According to CCSD(T)//ωB97X-D3(BJ), the gas-phase ion-pair formation e⁻ + GeF2Br → GeF2⁺ + Br⁻ + e⁻ (remark: not checked against measurements) has a thermodynamic threshold (T = 0 K) of 9.34 eV.
At the DLPNO-CCSD(T)/CBS//B3LYP-D4 plus ωB97M-V/SMD solvation with no outer waters level, the reaction of [Ga(H₂O)₆]³⁺ with C₃H₆NO₂⁻ in water to give [Ga(C₃H₇NO₂)(OH)(H₂O)₄]²⁺ and H₂O (ligand, in any protonation state: β-alaninate) (remark: the same calculation in ωB97M-V/SMD missed its lab check; the method's mean absolute error on like measurements is 9.5 log units) shows a log K for binding at 25 °C of 23.7.